Computed values

a rhombohedral Sn₅STe₄(112̄0) slab (space group R3̄m) (4.4 Å film) was studied in GGA-PBEsol, where its E_surf equals 0.25 J/m2.

a tetragonal Nb₄WSi₃(101) slab (space group I4/mcm) (4.5 Å film) was studied in GGA-PBEsol, where its DOS within ~0.2 eV of EF equals 0.702 states/eV per atom.

hexagonal Mg₃PdGa₂Al₃ (space group P6̄2m) was studied in PET-OMat-S (machine-learned potential), where its average volume per atom equals 18.2 Å3/atom.

Y_Lu in double perovskite Sr₂LuBiO₆ (1 in 4) was studied in WC (remark: doubtful: it includes the strain energy of another functional's geometry), where its substitution energy E_sub equals -0.07 eV.

Within PBEsol+SOC, rhombohedral Li₂IrCl₆ (space group R3̄) is found to have a net magnetization of 0.03 μ_B/atom.

monoclinic TaVPd₁₀ (space group C2/m) was studied in PBEsol+DMFT, where its long-time d-shell moment in the paramagnet (maximum over sites) equals 1.691 μ_B, its maximum instantaneous local moment of a d shell equals 2.413 μ_B and its quasiparticle mass enhancement factor m*/mb equals 2.125.

Sn_Bi in orthorhombic Cs₂LiBi (space group Cmcm) (1 in 8) was studied in LC-ωPBE, where its total magnetic moment per cell equals 1 μ_B and its largest atomic spin magnetic moment equals 0.236 μ_B.

a tetragonal MgMnP(100) slab (space group P4/nmm) (7.4 Å film) was studied in r²SCAN, where its mean nearest-neighbour distance equals 2.450 Å, its extent of the slab's atomic coordinates along the surface normal equals 5.823 Å and its minimum atomic pair distance r_min equals 2.327 Å.

monoclinic LiCu₂SbS₄ (space group Pc) was studied in r²SCAN, where its me* equals 0.13 m0.

Within GGA-PBEsol, cubic TiIrCo₄ (space group F4̄3m) is found to have an elastic tensor component C44 of 112.9 GPa, a largest atomic spin magnetic moment of 1.505 μ_B and a Poisson's ratio (Voigt–Reuss–Hill average) of 0.310.

Within r²SCAN, Au_Rh (14-fold site) in rhombohedral Sc₃RhPt₃ (space group R3̄) (1 in 4) is found to have a substitution energy E_sub of -0.14 eV.

A sheet of TaWMoSe6 (space group Cm) (1 layer) was studied in r2SCAN+D3(BJ), where its DOS within ~0.2 eV of EF equals 0.439 states/eV per atom.

Within r2SCAN+rVV10, Cu_Mn in monoclinic Sc₂MnS₄ (space group C2/m) (1 in 4) (remark: doubtful: it includes the strain energy of another functional's geometry) is found to have a substitution energy E_sub of 2.40 eV.

V_Ca (q = 0) in tetragonal Rb₂CaMgSb₂ (space group P4̄m2) (24-atom cell, from the pure elements) was studied in PET-OMat-S+D3(BJ) (machine-learned potential), where its E_f equals 3.59 eV.

a trigonal Ni₂CuIn₂(112̄0) slab (space group P3m1) (8.4 Å film) was studied in HSE (remark: doubtful: it includes the strain energy of another functional's geometry), where its E_surf equals 1.09 J/m2.

Within r2SCAN+D4, the (101) surface of ThAsS (space group P4/nmm) (14.3 Å film) is found to have an E_surf of 1.06 J/m2.